Crystal	Case	Functional	Remark	Result
β-N4Si3	Ti dopant on a Si site complexed with a N vacancy, charge -3, spin 1, on the N site with 3 Si at a mean 1.74 Å, about Cs symmetry, nucleus: Si with 3 N at 1.79 to 1.84 Å and 1 Ti at 2.48 Å, 2.48 Å from the atom with the most spin, mean of 2 alike	r2SCAN on HSE06 geometries	the ground state is unsure; the isotropic part lacks core polarization	²⁹Si a_iso 64.6 MHz; ²⁹Si anisotropic hyperfine parameter b (with A∥ = a + 2b) -2.52 MHz
hydrogenated amorphous carbon (a-C:H, 36 at.% H, C96H54 cell)	one Ne atom, at one cell's bottleneck, centred 1.89 Å from the nearest atom of the undisturbed glass, closest contact Ne to H 1.99 Å	r2SCAN+rVV10	the glass is a bond-switching model	distance covered in the barrier-crossing hop 4.3 Å; maximum net displacement of a glass atom in the jump over the barrier 0.2 Å; single-jump Ea from the less stable side (coarser settings) 0.36 eV; single-hop migration barrier from the deeper site (coarser settings) 0.42 eV